Calculated properties

compound & space group & method & remark & result \\
\hline
CdSb2Sr2 & Cmc21 & PBEsol & - & volume per atom 33 A^3/atom \\
Mg4SnTe5 & I4/mmm & r2SCAN+SOC & doubtful: it includes the strain energy of another functional's geometry & enthalpy of formation -0.8 eV/atom \\